Simulation summary

With DFT-HSE06, we obtain for LiYbTe₂ (R3̄m) (remark: 4f levels left out) a calculated energy gap of 1.6 eV. With DFT (LDA), we obtain for CV₂ (P3̄m1) (+1.2% [0001] uniaxial strain) an electronic density of states near the Fermi level (within about 0.2 eV) of 0.579 states/eV per atom and an average band velocity magnitude at EF of 2.047 10⁵ m/s. Calculations on Hg₄Cd₂SeTe₅ (Cm) with DFT-r2SCAN yield an average distance from the Cd site to its 4 nearest neighbors of 2.811 Å. With PET-MAD-S 1.6 (machine-learned potential), we obtain for Ba5AuZn4 (P4/mmm) a K0 of 28 GPa. Calculations on Zr3InN2 (P63/mmc) (at 16 GPa) with DFT-HSE06 yield a calculated energy gap of 0.0 eV. With TM, we obtain for Ir5Ni3 (I-4m2) (-2.4% biaxial strain in the (001) plane) a calculated energy gap of 0.0 eV. With SCAN+rVV10, we obtain for IrSeF (P3m1) (on the lattice of IrSF) a calculated energy gap of 1.6 eV. With PET-OMat-S (machine-learned potential), we obtain for In5GaP6 (P3m1) (+1% biaxial strain in the (0001) plane) an E_strained − E_unstrained of 2.055 meV atom⁻¹ and an average in-plane stress (σxx + σyy)/2 (tensile > 0) of 1.282 GPa. Calculations on Ti2Fe2Ir2SnAl (P-4m2) (-1% uniaxial strain along [110]) with DFT-HSE06 yield a calculated energy gap of 0.0 eV. With DFT-PBEsol, we obtain for In₂Al₄P₃Sb₃ (P4̄m2) an atomic volume of 26 Å3/atom. With DFT-PBEsol, we obtain for TaMo2Ni (R-3m) a frequency of the lowest Γ-point optical mode (negative values denote imaginary frequencies) of -34.48 1/cm. Calculations on CrAg₃ (I4/mmm) with DFT-r2SCAN yield a K0 of 99 GPa.